Calculated properties

Compound; System; Functional; Remark; Enthalpy minus the summed enthalpies of the isolated reactants, all at 298 K [kJ mol⁻¹]
the reactant complex of the gas-phase ligand exchange Nb(CH3)Cl4 + Al(CH3)3 → Nb(CH3)2Cl3 + Al(CH3)2Cl; singlet; PBE0-D3(BJ)//ωB97X-D3(BJ); not checked against measurements; -30.0
intermediate complex in the ligand exchange TiF4 + SnCl4 → TiClF3 + SnCl3F in the gas phase; singlet state, old and new bonds both present; r²SCAN-D4//ωB97X-D3(BJ); not checked against measurements; 20.5
an intermediate of the gas-phase ligand exchange Al(C2H5)2F + Zn(C2H5)2 → Al(C2H5)3 + Zn(C2H5)F; singlet, with both the old and the new bonds, off the path; r²SCAN-D4//ωB97X-D3(BJ); not checked against measurements; -72.2
encounter complex in the gas-phase protolytic reaction of Zr(CH3O)2Cl2 with CH3OH yielding Zr(CH3O)3Cl and HCl; spin multiplicity 1; ωB97M-V//ωB97X-D3(BJ); not checked against measurements; -68.8